Computed values

B2GP-PLYP-D3(BJ)//ωB97X-D3(BJ) gives the gas-phase electron-impact dissociative ionization CoH2F + e⁻ → CoH2⁺ (rearranged) + F + 2e⁻ (remark: not checked against measurements; a ground state's spin is unsure; a species has a lower, rearranged form) a thermochemical threshold energy at 0 K of 10.42 eV. a mean-field microkinetic model on RPBE//rev-vdW-DF2 (worse than guessing on published processes) predicts that thermal atomic layer deposition of MoSi2 from MoO2Cl2, followed by SiHCl3 and then H2, on the Si-terminated (112) surface of tetragonal MoSi2 (doses: 10 Pa for 2 s then 100 Pa for 10 s then 100 Pa for 10 s, with 5 s purges) (remark: this model missed its lab check; some by-products' volatility is assumed; saturation is unsure, as dense layers rebuild the surface; no growth of MoSi2, with solid SiO2 favoured; that may be false, as this functional puts deposition too far uphill) has a net Mo growth per cycle (300 °C) of 0.00 atoms/nm² and a net Si growth per cycle (300 °C) of 0.00 atoms/nm². HSE06 predicts that Cu on C's site in C [Fd-3m] (charge 0, spin 3/2, about Td symmetry, nucleus: C with 4 C at 1.54 to 1.55 Å, 2.96 Å from the atom with the most spin, mean of 12 alike) has a principal ¹³C hyperfine value (smallest in size) of 1.51 MHz, a principal ¹³C hyperfine value (middle in size) of 2.50 MHz, a principal ¹³C hyperfine value (largest in size) of 2.88 MHz and a core-polarization part of the isotropic ¹³C hyperfine coupling of -0.55 MHz. RPBE on r2SCAN geometries predicts that the intrinsic stacking fault lying in the (111) plane of random substitutional fcc Cu0.75Pt0.25 (neglecting segregation) (remark: the same calculation in r2SCAN missed its lab check) has a fault energy of 57.1 mJ/m².